Computed values

WRe<sub>2</sub>C<sub>2</sub> (10-15) surface in P6<sub>3</sub>/mmc, hexagonal by r2SCAN → surface energy 4.0 J/m2
Sm<sub>2</sub>CrCo<sub>3</sub>Si<sub>4</sub> (103) surface in P-4m2, tetragonal by r2SCAN → surface energy 1.6 J/m2